Simulation summary

wurtzite AlN [#186], nearest-neighbor V_N–Be_Al pair, charge -1, spin 1/2, about Cs symmetry, nucleus: N with 4 Al at 1.86 to 1.94 Å, 4.78 Å from the atom with the most spin, mean of 2 alike; HSE06; smallest-magnitude principal value of the ¹⁴N hyperfine tensor 23.3 MHz; ¹⁴N HFC principal value A_ii (second largest in magnitude) 23.5 MHz; largest-magnitude principal component of the nitrogen-14 hyperfine interaction 29.2 MHz; core-polarization contribution to the ¹⁴N isotropic hyperfine coupling constant -1.39 MHz